Calculated properties

Calculations on Ag<sub>2</sub>MgCa<sub>2</sub> in P4/mbm with r²SCAN yield a mean Bader basin volume (Ca) of 15.6 Å³, a mean Bader basin volume (Mg) of 19.8 Å³ and a mean Bader basin volume (Ag) of 39.0 Å³. With r2SCAN+rVV10, we obtain for KZnSbTe3 in P21/m a mean Bader basin volume (K) of 22.5 Å³, a mean Bader basin volume (Zn) of 16.3 Å³, a mean Bader basin volume (Sb) of 24.8 Å³ and a mean Bader basin volume (Te) of 44.7 Å³. With r2SCAN+U, we obtain for InNiTeO<sub>6</sub> in P4<sub>2</sub>nm a mean Bader basin volume (Ni) of 7.9 Å³, a mean Bader basin volume (In) of 11.1 Å³, a mean Bader basin volume (Te) of 8.7 Å³ and a mean Bader basin volume (O) of 12.4 Å³. With r²SCAN, we obtain for SrZn2GaAl in Imm2 a mean Bader basin volume (Sr) of 19.0 Å³, a mean Bader basin volume (Zn) of 20.7 Å³, a mean Bader basin volume (Ga) of 25.9 Å³ and a mean Bader basin volume (Al) of 15.0 Å³. Calculations on NdTeCl in P4/nmm with r2SCAN+rVV10 yield a mean Bader basin volume (Nd) of 19.6 Å³, a mean Bader basin volume (Te) of 38.6 Å³ and a mean Bader basin volume (Cl) of 23.0 Å³. Calculations on potassium electro-sodalite (Al<sub>3</sub>K<sub>4</sub>Si<sub>3</sub>O<sub>12</sub>) with r²SCAN yield a mean Bader basin volume (K) of 25.4 Å³, a mean Bader basin volume (Al) of 3.5 Å³, a mean Bader basin volume (Si) of 2.8 Å³ and a mean Bader basin volume (O) of 19.8 Å³. With r²SCAN, we obtain for Fe<sub>3</sub>Ti<sub>2</sub>Si in P6<sub>3</sub>/mmc a mean Bader basin volume (Ti) of 10.4 Å³, a mean Bader basin volume (Fe) of 13.7 Å³ and a mean Bader basin volume (Si) of 15.7 Å³. With r²SCAN, we obtain for Ag2PdSnF8 in P-1 a mean Bader basin volume (Ag) of 19.6 Å³, a mean Bader basin volume (Pd) of 19.7 Å³, a mean Bader basin volume (Sn) of 9.4 Å³ and a mean Bader basin volume (F) of 14.2 Å³.